First-principles data

Crystal & Space group & System & Theory & Result \\
\hline
NiFeSr$_{2}$O$_{6}$ & Fm$\bar{3}$m, No. 225 & point defect $\mathrm{Mn_{Fe}}$, 1 in 4 & r2SCAN & density of electronic states g(E) within roughly 0.4 eV on either side of the Fermi level 0.552 states/eV per atom; largest single-site spin moment (m$_{max}$) 2.905 μ_B \\
InZr$_{4}$C$_{2}$Se & P$\bar{6}$m2, No. 187 & point defect $\mathrm{Hf_{Zr}}$ (site 2 of 2), 1 in 16 & r²SCAN+SOC & density of electronic states g(E) within roughly 0.4 eV on either side of the Fermi level 0.233 states/eV per atom \\
CuSr & P6$_{3}$/mmc, No. 194 & point defect $\mathrm{Pt_{Cu}}$ (site 2 of 2), 1 in 16 & rev-vdW-DF2 & density of electronic states g(E) within roughly 0.4 eV on either side of the Fermi level 0.578 states/eV per atom \\
HfScSb & P4/nmm, No. 129 & point defect $\mathrm{Ge_{Sb}}$, 1 in 8 & vdW-DF-C09 & density of electronic states g(E) within roughly 0.4 eV on either side of the Fermi level 0.795 states/eV per atom \\
PbSn$_{2}$Ti$_{3}$Zr$_{3}$ & P$\bar{6}$2m, No. 189 & - & PBEsol & density of electronic states g(E) within roughly 0.4 eV on either side of the Fermi level 0.762 states/eV per atom \\
VTi$_{3}$Te$_{8}$ & R$\bar{3}$m, No. 166 & point defect $\mathrm{N_{i}}^{×}$, 24-atom cell & rVV10 & density of electronic states g(E) within roughly 0.4 eV on either side of the Fermi level 0.570 states/eV per atom; spin polarization near the Fermi level 22.53 %; cell spin magnetic moment 2.078 μ_B; largest single-site spin moment (m$_{max}$) 1.453 μ_B \\
IrZr$_{2}$P & P$\bar{1}$, No. 2 & - & optPBE-vdW & density of electronic states g(E) within roughly 0.4 eV on either side of the Fermi level 0.698 states/eV per atom \\
Nb$_{3}$TiC$_{2}$P$_{2}$ & P3m1, No. 156 & point defect $\mathrm{Bi_{P}}$ (next to 3 Nb and 3 Ti), 1 in 8 & r²SCAN+SOC & density of electronic states g(E) within roughly 0.4 eV on either side of the Fermi level 0.292 states/eV per atom \\
Zr$_{2}$Si & I4/mcm, No. 140 & point defect $\mathrm{Sn_{Zr}}$, 1 in 16 & HSE06 & density of electronic states g(E) within roughly 0.4 eV on either side of the Fermi level 0.403 states/eV per atom \\
GaIn$_{3}$As$_{3}$P & P4/mmm, No. 123 & - & r2SCAN & density of electronic states g(E) within roughly 0.4 eV on either side of the Fermi level 0.482 states/eV per atom \\
Sc$_{6}$Mg$_{3}$O & R$\bar{3}$m, No. 166 & point defect $\mathrm{Sc_{Mg}}^{×}$, 40-atom cell & HSE06 & density of electronic states g(E) within roughly 0.4 eV on either side of the Fermi level 0.938 states/eV per atom \\
Ni$_{3}$C & R$\bar{3}$c, No. 167 & - & AM05 & density of electronic states g(E) within roughly 0.4 eV on either side of the Fermi level 0.633 states/eV per atom \\
Co$_{3}$Ru$_{3}$Ta$_{2}$ & P$\bar{4}$m2, No. 115 & - & HSE12s & density of electronic states g(E) within roughly 0.4 eV on either side of the Fermi level 0.604 states/eV per atom \\
PdPtNi2Ge2 & P4mm & Au substituting for Pd, 1 in 4 & r²SCAN+SOC & density of electronic states g(E) within roughly 0.4 eV on either side of the Fermi level 0.281 states/eV per atom \\
VMoS$_{3}$Te & P$\bar{6}$m2, No. 187 & - & rVV10 & density of electronic states g(E) within roughly 0.4 eV on either side of the Fermi level 0.392 states/eV per atom; spin polarization near the Fermi level -28.45 %; largest single-site spin moment (m$_{max}$) 0.720 μ_B \\
In$_{7}$As$_{5}$Sb$_{2}$ & C2/m, No. 12 & point defect $\mathrm{S_{Sb}}$, 1 in 4 & r2SCAN & density of electronic states g(E) within roughly 0.4 eV on either side of the Fermi level 0.428 states/eV per atom \\